First-principles data

With vdW-DF-cx, we obtain for HfPdAgIn (F-43m) a D(E) averaged from about 0.2 eV below to about 0.2 eV above E_F of 0.380 states/eV per atom and a mean magnitude of the group velocity on the Fermi surface of 5.549 10⁵ m/s.